Crystal, Space group, Theory, Remark, Elastic tensor component C44 [GPa]
W2CrMn, Fm-3m, HSE06 hybrid DFT, "doubtful: a missing or small moment may come from starting with too little spin, or none", 157.1